First-principles data

bare TiSi$_{2}$(001) in the C54 phase, reaction Hf(OiPr)4 → C12H27HfO4* + H* (by C-H scission; Hf(OiPr)4 = tetraisopropoxohafnium), 1.57 nm² cell, gas at 10 Pa by transition-state theory on rev-vdW-DF2//r²SCAN+rVV10 (remark: this method missed its lab check on sticking probabilities; includes a rearrangement of the surface; the slab has a lower form; with estimated vibrations) => E$_{a}$(from adsorbed state, 250 °C) in the Arrhenius rate law 0.90 eV, log10 of the rate constant from the adsorbed state in s⁻¹ at 250 °C 3.4
gaseous GeF(NH2)2, name: diamidofluorogermanium by ωB97X-D3(BJ) => ZPVE 1.463 eV, smallest harmonic wavenumber 149 1/cm, highest harmonic frequency 3670 1/cm
beta-silicon carbide, carbon-site gold ($\mathrm{Au_{C}}$), charge +3, no free-carrier scattering, 1e20 defects/cm³ by r²SCAN + T-matrix and Boltzmann transport (remark: this method missed its lab check on dopants that give free carriers; the defect's scattering is probably a little low) => phonon thermal conductivity at 200 K 186 W/m·K, phonon thermal conductivity at 400 K 137 W/m·K, phonon thermal conductivity at 600 K 106 W/m·K
substrate-free ZrO$_{2}$ film 6 cation layers thick, cut parallel to the (100) plane of the tetragonal P42/nmc crystal, indexed on a 3.6 × 3.6 × 5.2 Å cell, bare by r²SCAN+rVV10 (remark: not checked against measurements; the film left that phase as it relaxed, and what it became depends on the search) => mean interplanar spacing of cation planes 1 and 2 over both film surfaces, indexed from each surface inwards 1.151 Å, mean interplanar spacing of cation planes 2 and 3 over both film surfaces, indexed from each surface inwards 2.518 Å, mean interplanar spacing of cation planes 3 and 4 over both film surfaces, indexed from each surface inwards 1.265 Å
amorphous HfO$_{2}$ surface at a coverage of 6.7 OH per nm², O atom (in CH2O; bonded to C, and to 2 Hf of the surface) of reacted HCHO (turned into CH3O2 (with OH from the slab, on Hf)), coverage 0.84 per nm² by PBEsol ΔSCF on r²SCAN+rVV10 geometries (remark: not checked against measurements; one small patch, and a learned potential made the glass; other products may be lower) => O 1s core-level shift (CLS) from the line of O bound to C in gas-phase HCHO -3.79 eV
aqueous [CrF3(H2O)2]⁻, square pyramidal, quintet by ωB97M-V/SMD//B3LYP-D4 with 12 explicit outer waters => total IAO charge on the outer water molecules -0.27 e
gallium nitride in P6$_{3}$mc, iron on the gallium sublattice at a threading mixed dislocation with b = 1/3⟨11-23⟩, Burgers vector 1/3⟨11-23⟩, line along [0001], glide plane (1-100), lowest core structure found, one defect per 10.4 Å of line by r2SCAN (remark: this method missed its lab check in Si; may not be converged with the cell's size; the clean core glided as it trapped holes) => segregation energy to the dislocation with E$_{F}$ at VBM + 0.5 eV, sign chosen so that positive means attraction 1.17 eV, segregation energy to the dislocation with E$_{F}$ at VBM + 1.99 eV, sign chosen so that positive means attraction 1.00 eV
amorphous In-Ga-Zn oxide (In:Ga:Zn = 1:3:6), O atom (bonded to 1 Ga and 3 Zn; to 1 Ga and 2 Zn without the defect; 3.31 Å from the defect) at an O vacancy (charge 0; the missing O was bonded to 1 Ga and 3 Zn; nearest metals Zn at 1.5 Å, Zn at 1.6 Å, Zn at 1.9 Å, Ga at 2.6 Å and Zn at 3.1 Å) by r2SCAN (remark: such values missed their lab check; a learned potential made the glass; includes a lasting rearrangement of the glass) => oxygen-17 quadrupolar coupling C_Q 4.37 MHz, EFG asymmetry parameter η 0.50
Ni adatom on free-standing monolayer GaS by HSE06 (remark: the same atoms are lower as another defect; an unsure charge correction; such values missed their lab check) => transition level ε(-/2-) measured from the VBM 3.53 eV, transition level ε(-/2-) measured down from the CBM -0.29 eV, vacuum-aligned ε(-1/-2) -3.24 eV
the reaction SiHCl3* → SiHCl2* + Cl* on Co/Si-terminated CoSi2(110) by RPBE//rev-vdW-DF2 (remark: it probably has a faster way to split) => apparent activation energy relative to the gas-phase reactant 0.92 eV
InGaZnO$_{4}$ in the amorphous phase, O atom (bonded to 2 Ga and 2 Zn; to 1 In, 1 Ga and 2 Zn without the defect; 2.13 Å from the defect) at an O vacancy (charge +2; the missing O was bonded to 2 Ga and 1 Zn; nearest metals Zn at 1.6 Å, Ga at 2.3 Å, Ga at 2.3 Å, Ga at 2.6 Å and Ga at 3.2 Å) by r2SCAN (remark: not checked against measurements; a learned potential made the glass; without the cell's charged background, about 0.2 eV higher per unit of positive charge; with the core hole its sign may differ) => O 1s binding energy shift in the initial-state approximation, relative to the O mean in the pristine film 0.49 eV, ΔE$_{B}$(O 1s, initial state) with respect to the same site in the defect-free cell 0.27 eV
amorphous Al2O3 with 7.2 OH per nm², carrying the product of O-H* + Ru(EtCp)2 → O-Ru(EtCp)* + EtCpH, reaction Ru(EtCp)* + H2 → RuH* + EtCpH, 1.11 nm² cell by r²SCAN+rVV10 (remark: not checked against measurements; a lower path may exist; a structure isn't fully relaxed; one patch of a glass that a learned potential made; the reference surface relaxed to a lower form; the slab has a lower form) => apparent barrier (transition state vs. separated reactants) 1.10 eV
C$_{2}$H$_{6}$ bound to the Si-terminated (210) face of TiSi (unit cell with b < c < a) by detailed balance with unit sticking on rev-vdW-DF2 (remark: this method missed its lab check on binding energies) => log₁₀ of the desorption rate coefficient in s⁻¹ at 200 °C 11.4, log₁₀ of the desorption rate coefficient in s⁻¹ at 300 °C 11.9, log₁₀ of the desorption rate coefficient in s⁻¹ at 400 °C 12.3
cation-deficient wurtzite AlN with 2.08% of cation sites vacant to compensate O on 6.25% of anion sites, (0001) film at +2% biaxial strain, Al47N45O3 cell by r²SCAN+rVV10 => calculated density 3.166 g/cm³, effective frequency of polar phonons polarized perpendicular to c 647 1/cm, effective polar phonon frequency along the c axis 569 1/cm
ruthenium in P6$_{3}$/mmc, O adatom on the (0001) surface, unreconstructed, with the A step (close-packed, with a square microfacet), on the vicinal (01-19) surface with terraces 10.5 Å wide on average, between A and B steps in turn, one O per 8.1 Å of step, with O at the step, in an fcc hollow, bonded to 2 Ru of the terrace and 1 Ru of the step's foot by PBEsol => vertical distance above the unrelaxed step edge -0.75 Å, Δx from the unrelaxed step edge (+x towards the lower terrace) 3.21 Å, nearest O–Ru separation 2.01 Å
In-Ga-Zn oxide (amorphous, 2:2:1 metal atomic ratio), O atom (bonded to 1 In, 2 Ga and 1 Zn; 2.97 Å from the defect) at interstitial H (charge -1; as a hydroxyl; nearest metals Zn at 2.4 Å, In at 2.7 Å, In at 2.8 Å, Ga at 2.9 Å and In at 3.1 Å) by r2SCAN (remark: such values missed their lab check; a learned potential made the glass; metals trap two of the electrons, and in HSE06 such forms are almost never as stable as charge +1) => oxygen-17 quadrupolar coupling C_Q -2.55 MHz, EFG asymmetry parameter η 0.73
Cl/Ge(001)-(2×1), Cl-covered everywhere but the reaction site, reaction GeH4(g) → GeH3* + H* (dissociative adsorption) at the two atoms of one dimer (bare Ge and bare Ge), 2.56 nm² cell by rev-vdW-DF2//r²SCAN+rVV10 (remark: not checked against measurements; other bonds change too; the product isn't quite the equation's) => reaction energy ΔE, separated reactants → product 0.06 eV
dititanium nitride in P4$_{2}$/mnm, $\mathrm{F_{i}}$ migration, at the highest saddle for diffusion along [001], F next to 4 Ti and 4 N by r2SCAN => QTAIM atomic charge q(F) -0.87 e, Bader atomic volume of fluorine 9.1 Å³
scandium and niobium co-doped o-HfO$_{2}$ (Pbcn), dopant contents 12.5% Sc and 12.5% Nb of cation sites, stress-free, one quasi-random Hf24Sc4Nb4O64 cell by LDA (remark: not checked against measurements) => minimum pseudocubic lattice parameter 4.848 Å, intermediate pseudocubic lattice parameter 5.131 Å, largest pseudocubic lattice parameter 5.642 Å
a-InGaZnO (In:Ga:Zn = 5:1:3) with one O atom replaced by F, at an O site originally bonded to Zn at 1.91 Å, Zn at 1.98 Å, In at 2.16 Å, In at 2.23 Å by HISS (remark: a learned potential made the glass; not checked against measurements; one site in one model) => ΔE for filling V_O with ½F$_{2}$ (q = 0 → +1, E$_{F}$ = E$_{CBM}$, negative if favorable) -4.63 eV, ΔE for filling V_O with ½F$_{2}$ (q = +2 → +1, E$_{F}$ = E$_{CBM}$, negative if favorable) -4.67 eV
gas-phase reaction Mo(NMe2)6 → Mo(NMe2)5 + NMe2 by ωB97M-V//PBE0-D3(BJ) (remark: not checked against measurements) => reaction enthalpy for bond cleavage at 298 K 141.8 kJ/mol, ΔG$_{rxn}$ at 298 K and 1 bar 70 kJ/mol, ΔG$_{rxn}$ at 500 K and 1 bar 22 kJ/mol, ΔG$_{rxn}$ at 700 K and 1 bar -24 kJ/mol
Mo in Im-3m, free-standing 1.1 nm thick (100) film, 7 atomic layers, with 10.1 Cl atoms/nm² adsorbed in an ordered layer on the top face by RPBE on rescaled r²SCAN geometries => highest atom-resolved magnetic moment 0.00 Bohr magnetons
Hf-O bond breaking by H2O, with assistance from NH$_{3}$, in the water-solvated Hf(OH)$_{3}$-OHf(OH)$_{3}$ cluster model of HfO$_{2}$, 3 further explicit waters, etchant at 1 mol/L, hydrolysis by ωB97M-V/SMD//B3LYP-D4 (remark: this method missed its lab check; includes the metal's uptake of water; the metal may hold too few waters; forms with a further bridge, which can be much lower, were left out) => electronic energy change on forming the reactant complex from the isolated reactants -208.3 kJ/mol, relative electronic energy of the Hf–O cleavage transition state (separated reactants as zero) -149.7 kJ/mol, electronic energy of the post-reaction complex with respect to the separated reactants -155.1 kJ/mol
Ti$_{2}$AlN in P6$_{3}$/mmc, silicon diffusion via vacancies, on Al's site, paired with a vacancy of Al by optB86b-vdW on r²SCAN geometries (remark: not checked against measurements; activation energies built on it missed their lab check) => barrier to migration parallel to the (001) plane 0.77 eV, highest saddle-point energy for solute jumps, relative to the most stable solute–vacancy pair 0.62 eV